Crystal  Symmetry  Method  Remark  Result
ordered Ge$_{0.2}$Si$_{0.8}$C  No. 44  DFT (PBEsol)  -  isotropic shear modulus μ (Hill approximation) 178.8 GPa; VRH Young's modulus 419.7 GPa; ν$_{VRH}$ 0.174; empirically predicted hardness H$_V$ 27.00 GPa; longitudinal sound velocity v$_l$ (polycrystalline) 10.88 km/s
Po3 S5 Se1  No. 1  PET-MAD-S 1.6+D3(BJ) (machine-learned potential)  -  isotropic shear modulus μ (Hill approximation) 12.71 GPa; VRH Young's modulus 32.94 GPa; max. Γ phonon freq. (computed cell) 425.9 1/cm; enthalpy of mixing ΔH$_{mix}$ from the C2/m end members PoSe$_2$ and PoS$_2$ 4.373 meV atom⁻¹; ν$_{VRH}$ 0.296; longitudinal sound velocity v$_l$ (polycrystalline) 2.738 km/s
Au1 C1 Ir1 Y2  No. 123  PET-OMat-S (machine-learned potential)  -  isotropic shear modulus μ (Hill approximation) 54.90 GPa; VRH Young's modulus 142.5 GPa; C11 193.2 GPa; C12 41.46 GPa; C13 60.29 GPa; C33 414.0 GPa
Ti1 Zn1 Zr2  No. 123  PET-MAD-S 1.6 (machine-learned potential)  doubtful: it relaxed to a cell whose proportions differ from the given one's by over 8%  isotropic shear modulus μ (Hill approximation) 24.91 GPa; VRH Young's modulus 68.61 GPa; C11 125.4 GPa; C12 66.04 GPa; C13 90.28 GPa; C33 95.28 GPa